First-principles data

[transition-state theory on RPBE with r2SCAN+rVV10's prefactor] single Fe adatom at an A step (with a square microfacet) of Ag(111) (remark: the same calculation in r2SCAN+rVV10 missed its lab check on barriers): step-edge diffusion hop rate per path along the lower side of the step at 25 °C = 1.1e+07 s⁻¹, step-edge diffusion hop rate per path along the lower side of the step at 100 °C = 1.4e+08 s⁻¹, step-edge diffusion hop rate per path along the lower side of the step at 250 °C = 2.6e+09 s⁻¹, step-edge diffusion hop rate per path along the lower side of the step at 400 °C = 1.3e+10 s⁻¹
[transition-state theory on r2SCAN+rVV10] single Cu atom adsorbed at the B step edge (triangular microfacet) of Re(0001) (remark: this method missed its lab check on barriers): step-edge diffusion hop rate per path along the lower side of the step at 25 °C = 63000 s⁻¹, step-edge diffusion hop rate per path along the lower side of the step at 100 °C = 2e+06 s⁻¹, step-edge diffusion hop rate per path along the lower side of the step at 250 °C = 9.8e+07 s⁻¹, step-edge diffusion hop rate per path along the lower side of the step at 400 °C = 8.6e+08 s⁻¹
[transition-state theory on PBEsol with r2SCAN+rVV10's prefactor] single Ru atom adsorbed at the B step edge (triangular microfacet) of Au(111) (remark: the same calculation in r2SCAN+rVV10 missed its lab check on barriers; the adatom is metastable, as it's lower once it enters or rearranges the surface): step-edge diffusion hop rate per path along the lower side of the step at 25 °C = 44 s⁻¹, step-edge diffusion hop rate per path along the lower side of the step at 100 °C = 6500 s⁻¹, step-edge diffusion hop rate per path along the lower side of the step at 250 °C = 1.9e+06 s⁻¹, step-edge diffusion hop rate per path along the lower side of the step at 400 °C = 4.5e+07 s⁻¹
[transition-state theory on RPBE] single Ag adatom at a close-packed step of fcc Co(100) (remark: the same calculation in r2SCAN+rVV10 missed its lab check on barriers; only a scale, as the barrier is under 3 kT): step-edge diffusion hop rate per path along the lower side of the step at 250 °C = 9.4e+10 s⁻¹, step-edge diffusion hop rate per path along the lower side of the step at 400 °C = 1.8e+11 s⁻¹
[transition-state theory on PBEsol with r2SCAN+rVV10's prefactor] single Cr adatom at an A step (with a square microfacet) of Cu(111) (remark: the same calculation in r2SCAN+rVV10 missed its lab check on barriers): step-edge diffusion hop rate per path along the lower side of the step at 25 °C = 3e+08 s⁻¹, step-edge diffusion hop rate per path along the lower side of the step at 100 °C = 1.9e+09 s⁻¹, step-edge diffusion hop rate per path along the lower side of the step at 250 °C = 1.6e+10 s⁻¹, step-edge diffusion hop rate per path along the lower side of the step at 400 °C = 5.1e+10 s⁻¹
[transition-state theory on r2SCAN+rVV10 with PBEsol's prefactor] single Ni atom adsorbed at the B step edge (triangular microfacet) of Zr(0001) (remark: this method missed its lab check on barriers; the adatom is metastable, as it's lower once it enters or rearranges the surface; the slab's magnetism may be an artefact; only a scale, as the barrier is under 3 kT): step-edge diffusion hop rate per path along the lower side of the step at 250 °C = 1.3e+11 s⁻¹, step-edge diffusion hop rate per path along the lower side of the step at 400 °C = 2.4e+11 s⁻¹
[transition-state theory on RPBE with PBEsol's prefactor] a single Pt adatom at a B step (with a triangular microfacet) of Rh(111) (remark: the same calculation in r2SCAN+rVV10 missed its lab check on barriers): step-edge diffusion hop rate per path along the lower side of the step at 25 °C = 1.7 s⁻¹, step-edge diffusion hop rate per path along the lower side of the step at 100 °C = 430 s⁻¹, step-edge diffusion hop rate per path along the lower side of the step at 250 °C = 240000 s⁻¹, step-edge diffusion hop rate per path along the lower side of the step at 400 °C = 7.8e+06 s⁻¹
[transition-state theory on PBEsol with r2SCAN+rVV10's prefactor] single In atom adsorbed at the B step edge (triangular microfacet) of Zn(0001) (remark: the same calculation in r2SCAN+rVV10 missed its lab check on barriers; only a scale, as the barrier is under 3 kT): step-edge diffusion hop rate per path along the lower side of the step at 25 °C = 6.2e+10 s⁻¹, step-edge diffusion hop rate per path along the lower side of the step at 100 °C = 1.1e+11 s⁻¹, step-edge diffusion hop rate per path along the lower side of the step at 250 °C = 2e+11 s⁻¹, step-edge diffusion hop rate per path along the lower side of the step at 400 °C = 2.8e+11 s⁻¹